Computed values

IrCuAl$_4$ in I422 by RPBE (remark: doubtful: it includes the strain energy of another functional's geometry) → formation energy -0.41 eV/atom